{"formula": "single Ar atom inserted into amorphous Ta₃₆Si₁₄N₅₀", "case": "mean across simulation boxes, uncorrected for zero-point motion", "xc": "RPBE on rescaled r2SCAN geometries", "remark": "not checked against measurements; one hop may have a higher saddle; the glass itself settled at a site, which makes this unsure; the chain of hops may not join up in DFT; leaves out a cell with no converged saddle; for H in metallic glasses such barriers are mostly above the measured ones; a learned potential made the glass", "Ea for diffusion [eV]": 4.53}
{"formula": "a-In–Ga–Zn–O with cation ratio In:Ga:Zn = 3:1:1", "case": "In atom (bonded to 5 O and 1 H; to 6 O without the defect; 2.33 Å from the defect) at an O vacancy holding one H (charge +1; as H on metal; the missing O was bonded to 4 In; nearest metals In at 2.1 Å, In at 2.3 Å, In at 2.3 Å, In at 2.5 Å and In at 3.1 Å)", "xc": "HSE06 on r2SCAN geometries", "remark": "such values missed their lab check, which had only other elements; a learned potential made the glass", "nuclear quadrupole interaction constant C_Q(¹¹⁵In) [MHz]": -248}